Calculated properties

## orthorhombic Zr2ScSe (Cmcm)
r2SCAN results
magnetization M: 0.00 μB per atom

## Zr6TiAl5 (Immm)
r2SCAN results
magnetization M: 0.00 μB per atom

## Na2WMoO6 (P21/c)
r2SCAN+U results
magnetization M: 0.00 μB per atom

## Fe2Ni7Zn2 (P-1)
r2SCAN results
magnetization M: 0.87 μB per atom

## rhombohedral PaSc3Na4Se8 (R-3m)
r2SCAN results
magnetization M: 0.00 μB per atom

## trigonal TaHfC (P3m1)
r2SCAN results
magnetization M: 0.12 μB per atom

## Mn3Pt12Si (P4/mmm)
r2SCAN results
magnetization M: 0.88 μB per atom

## monoclinic PbCs3F6 (P2_1/c)
r2SCAN results
magnetization M: 0.00 μB per atom

## tetragonal Rh2CrSc (P4/mmm)
r2SCAN results
magnetization M: 0.00 μB per atom

## orthorhombic FeBON (Pmc2_1)
r2SCAN results
magnetization M: 0.00 μB per atom

## monoclinic NpLa2Na3Te6 (C2/m)
r2SCAN+rVV10 results
magnetization M: 0.00 μB per atom

## Sc3Co5B2 (P4/mbm)
r2SCAN results
magnetization M: 0.02 μB per atom